Calculated properties

| Compound | Symmetry | Case | Functional | Result |
|---|---|---|---|---|
| hexagonal AuHf4C2S | P-6m2, hexagonal | - | optB88-vdW | density of states within about 0.4 eV of the Fermi level 0.424 states/eV per atom |
| C11b AlCr2 | I4/mmm, tetragonal | Zr_Cr, 1 in 18 | vdW-DF-cx | density of states within about 0.4 eV of the Fermi level 0.798 states/eV per atom |
| orthorhombic Ga3PdSc4 | Pmm2, orthorhombic | neutral V_Ga (site 3 of 3), 32-atom cell | optB88-vdW | density of states within about 0.4 eV of the Fermi level 0.866 states/eV per atom |
| orthorhombic PtRu6Nb5 | Immm, orthorhombic | - | DFT (r2SCAN) | density of states within about 0.4 eV of the Fermi level 0.675 states/eV per atom |
| TiS | P-6m2 | - | rev-vdW-DF2 | density of states within about 0.4 eV of the Fermi level 0.351 states/eV per atom |
| triclinic Al6GaP3As4 | P-1, triclinic | neutral P_As (next to 5 Al and 1 Ga), 28-atom cell | hybrid DFT (HSE06) | density of states within about 0.4 eV of the Fermi level 0.293 states/eV per atom |
| tetragonal Mo2LaSi2C | P4/mmm, tetragonal | Ge_Si, 1 in 8 | hybrid DFT (HSE06) | density of states within about 0.4 eV of the Fermi level 0.343 states/eV per atom |
| LaSnBi2 | C2/m | - | DFT (r2SCAN) | density of states within about 0.4 eV of the Fermi level 0.603 states/eV per atom |
| rhombohedral SnGe5Si8 | R3m, rhombohedral | neutral Sn_Ge (site 1 of 5), 42-atom cell | hybrid DFT (HSE06) | density of states within about 0.4 eV of the Fermi level 0.051 states/eV per atom |
| orthorhombic Zn5PtLa6 | Cmmm, orthorhombic | - | DFT-PBEsol | density of states within about 0.4 eV of the Fermi level 0.857 states/eV per atom; shear modulus (Hill average) 22.98 GPa; Young's modulus (Hill average) 60.98 GPa; Poisson's ratio (Hill average) 0.327; longitudinal speed of sound in a polycrystal 3.442 km/s; transverse speed of sound in a polycrystal 1.745 km/s |
| delafossite CoPdO2 | - | W_Co, 14.3% W | rMS-RPBEl | density of states within about 0.4 eV of the Fermi level 0.439 states/eV per atom |
| cubic InCo4S8 | F-43m, cubic | - | PBEsol+SOC | density of states within about 0.4 eV of the Fermi level 0.673 states/eV per atom |